Calculated properties

monoclinic HfO2 (P21/c), Ca on Hf's site next to Si on Hf's site, charge -1, spin 1/2, about C1 symmetry, nucleus: Si with 5 O at 1.67 to 1.84 Å, part of the defect, 1.73 Å from the atom with the most spin | HSE (remark: this charge is never the stable one) | site spin magnetisation (Voronoi-cell integration): -0.004 electrons | s-projected spin magnetization within the atom's PAW sphere: -0.002 electrons | Np↑ − Np↓ in the atom's PAW sphere: -0.004 electrons | atomic d spin population ρd (PAW sphere): 0.001 electrons